{"compound": "In6CuSb2(10-10)", "space_group": "P-62m", "system": "6.8 Å film", "method": "r2SCAN meta-GGA", "work function [eV]": 4.2}